r²SCAN gives a (110)-oriented NdThCN surface (P4/nmm) a specific surface energy of 0.85 J m-2.